O vacancy with added H near the interface of SiO2 on 4H-SiC(11-20), a-SiO2 side of interface 1, d = 0.6 Å; HISS (remark: one site in one model; a metastable level in HSE06; the passivant doesn't stay bonded at the defect; the same calculation in HSE06 missed its lab check); Fermi level above the 4H-SiC VBM at which charge states +1 and 0 have equal formation energy 1.98 eV; Fermi level above the 4H-SiC VBM at which charge states 0 and -1 have equal formation energy 2.10 eV